## SnZn3Pt4Ca2 in P-4m2, tetragonal, indium at the zinc position (5-fold site), substitution level 1/12
hybrid DFT (HSE06) results
remark: doubtful: it includes the strain energy of another functional's geometry
ΔE_sub: 0.0 eV

## HgCd2Se2Te in Cm, monoclinic, phosphorus at the selenium position (site 3 of 4), substitution level 1/12
PET-OMat-S (machine-learned potential) results
ΔE_sub: 1.4 eV

## CaZnSbH in R-3m, Ge substituting for Sb, 1 in 8
DFT (PBEsol) results
ΔE_sub: 0.8 eV

## MoTiHfSi6 in P2, monoclinic, silver at the titanium position, substitution level 1/4
optPBE-vdW results
remark: doubtful: it includes the strain energy of another functional's geometry
ΔE_sub: 3.7 eV

## Al2Ga3P2As3 in C2, monoclinic, iron at the gallium position (next to 3 As and 1 P), substitution level 1/9
r2SCAN+rVV10 results
remark: doubtful: it includes the strain energy of another functional's geometry
ΔE_sub: 1.7 eV

## Al2Co3Hf in P-3m1, trigonal, gallium at the cobalt position (next to 4 Al and 4 Hf), substitution level 1/18
DFT (PBEsol) results
ΔE_sub: 1.0 eV

## L12 InNi3, zirconium at the nickel position, substitution level 1/24
DFT (PBEsol) results
ΔE_sub: -0.7 eV

## Au2Nb3 in I4/mmm, tetragonal, cobalt at the gold position, substitution level 1/10
DFT (PBEsol) results
ΔE_sub: 0.7 eV

## InZnRbAs2 in C2/m, monoclinic, gallium at the zinc position, substitution level 1/6
MACE-MPA-0 (machine-learned potential) results
ΔE_sub: 0.1 eV

## TiHf2Se4Te2 in C2/m, monoclinic, yttrium at the hafnium position, substitution level 1/6
DFT (r2SCAN) results
remark: doubtful: it includes the strain energy of another functional's geometry
ΔE_sub: -0.5 eV

## In3Pd2 in P-3m1, trigonal, vanadium at the indium position (6-fold site), substitution level 1/18
DFT (r2SCAN) results
remark: doubtful
ΔE_sub: 1.3 eV

## C-type Sc2O3, silicon at the oxygen position, substitution level 1/24
DFT (r2SCAN) results
ΔE_sub: 9.7 eV

## NiRu2Ba3O9 in P-3m1, trigonal, rhenium at the ruthenium position, substitution level 1/4
hybrid DFT (HSE06) results
remark: not the ground state; doubtful: it includes the strain energy of another functional's geometry
ΔE_sub: -1.5 eV

## WO3 in P63/mcm, N substituting for O (next to 1 W), 1 in 18
DFT (r2SCAN) results
remark: doubtful
ΔE_sub: 5.0 eV

## ZnNi4U in F-43m, cubic, cobalt at the nickel position, substitution level 1/16
DFT (PBEsol) results
ΔE_sub: 0.2 eV

## PtHf2S3Se3, phosphorus at the selenium position (site 1 of 3) in a sheet, substitution level 1/9
MACE-MPA-0+D3(BJ) (machine-learned potential) results
ΔE_sub: 1.2 eV